the Nb adatom on Si-terminated C40 NbSi2(10-12) (ideal cut, lowest-energy termination) was studied in RPBE (remark: not checked against measurements; its lowest form is Nb on Si's site plus Si adatom; uses lower magnetic states in which it wasn't relaxed; this ideal face wouldn't be stable in equilibrium), where its effective formation energy (against the bulk, stoichiometric crystal at 300 °C) equals 1.31 eV. Within r2SCAN, the Ti adatom on Si/Ti-terminated C54 TiSi2(100) (ideal cut, with a the shortest axis and c the longest) (remark: not checked against measurements; may depend on the cell's size; may not be converged with the cell's size; uses lower magnetic states in which it wasn't relaxed; this ideal face wouldn't be stable in equilibrium) is found to have an effective formation energy (against the bulk, stoichiometric crystal at 300 °C) of -0.33 eV. an adsorbed silicon atom on the Si-terminated surface of (112)-oriented C11b MoSi$_{2}$ (top atoms shifted to the lowest form found in the cut's own cell) was studied in RPBE (remark: not checked against measurements; may depend on the cell's size; this form of the face wouldn't be stable in equilibrium; may not be converged with the cell's size), where its effective formation energy (against the bulk, stoichiometric crystal at 300 °C) equals 0.04 eV. the W atom adsorbed on the Si/W-terminated C11b-WSi$_{2}$(103) surface (ideal cut) was studied in RPBE (remark: not checked against measurements; its lowest form is W on Si's site plus Si adatom; this ideal face wouldn't be stable in equilibrium; may not be converged with the cell's size), where its effective formation energy (against the bulk, stoichiometric crystal at 300 °C) equals 1.57 eV. Within PBEsol, atomic Ta adsorbed on the Si-terminated surface of (10$\bar{1}$2)-oriented C40 TaSi$_{2}$ (ideal cut, lowest-energy termination) (remark: not checked against measurements; its lowest form is Ta on Si's site plus Si adatom; uses lower magnetic states in which it wasn't relaxed; this ideal face wouldn't be stable in equilibrium) is found to have an effective formation energy (against the bulk, stoichiometric crystal at 300 °C) of 1.61 eV.